[r2SCAN+rVV10] 4H-SiC(0001̄) with all other sites capped by H, reaction SiCl2(g) → SiCl2* (addition to dangling bonds; one Si atom bonds to the bare site) at a bare C atom, neighbouring C capped by H, 0.98 nm² simulation cell: bond distance of the new Si-C bond in the product state = 1.85 Å